Computed values

With r2SCAN+U+rVV10, we obtain for Sr2Cu2O5 (Pna21) a crystal density of 4.91 g/cm³ and a decomposition energy ΔE_d (compound minus competing phases) of 37 meV/atom.
With r2SCAN meta-GGA, we obtain for Ca2YBiO6 (R3) a crystal density of 5.52 g/cm³, a decomposition energy ΔE_d (compound minus competing phases) of 0 meV/atom and an E_coh per atom of 5.42 eV/atom.
With r2SCAN meta-GGA, we obtain for ZrTi4N (C2/c) a crystal density of 5.14 g/cm³, a decomposition energy ΔE_d (compound minus competing phases) of 54 meV/atom, an E_coh per atom of 5.55 eV/atom and a DOS(E_F) of 0.60 per eV per atom.
Calculations on K4Ni3O6 (P1) with r2SCAN+U yield a crystal density of 3.37 g/cm³ and a decomposition energy ΔE_d (compound minus competing phases) of 1 meV/atom.
Calculations on ordered CdTe0.8Se0.2 (R3m) with r2SCAN+rVV10 yield a crystal density of 5.74 g/cm³, a decomposition energy ΔE_d (compound minus competing phases) of 11 meV/atom and an E_coh per atom of 2.48 eV/atom.
Calculations on stannite copper zinc germanium sulfide (I-42m) with r2SCAN meta-GGA yield a crystal density of 4.41 g/cm³, a decomposition energy ΔE_d (compound minus competing phases) of -1 meV/atom and an E_coh per atom of 3.68 eV/atom. In the lab, it shows a density of 4.354 g/cm³ (stannite, 300 K, X-ray).
With r2SCAN+rVV10, we obtain for Ti5Te4 (I4/m) a crystal density of 6.17 g/cm³, a decomposition energy ΔE_d (compound minus competing phases) of -73 meV/atom, an E_coh per atom of 4.64 eV/atom and a DOS(E_F) of 0.49 per eV per atom.
Calculations on Li4Mn3O8 (R-3m) with r2SCAN+U yield a crystal density of 3.85 g/cm³ and a decomposition energy ΔE_d (compound minus competing phases) of 45 meV/atom.